DFT results

With r2SCAN, we obtain for InSc4YN6 in Cm (+1.2% shear deformation between [010] and [001]) a static dielectric constant of 52.

With LDA, we obtain for graphite (C) in P63/mmc (-1% biaxial strain in the (0001) plane) an E_strain of 7.611 meV per atom and a half-trace of the in-plane stress tensor (compression negative) of -13.84 GPa.

With r2SCAN, we obtain for PbHgTe2 in P4/mmm a density of states within about 0.2 eV of the Fermi energy of 0.332 states/eV per atom and an average band velocity magnitude at EF of 5.987 10⁵ m/s.

Calculations on SnMgO2 in P21/m with PBE0@PBE yield a computed band gap Eg of 3.3 eV.

Calculations on CuCaO2 in P4/mmm with RPBE yield an average volume per atom of 13 Å³ per atom.

With GW (G0W0 from PBE), we obtain for calcium fluoride in Fm-3m a computed band gap Eg of 10.4 eV. Experimentally, it has a band gap of 11.8 eV.

With revTPSS, we obtain for MoTi3N2 in Imm2 a density of states within about 0.2 eV of the Fermi energy of 0.709 states/eV per atom.

Calculations on SnPd2Li in Fm-3m with r2SCAN yield a bulk modulus B of 119 GPa.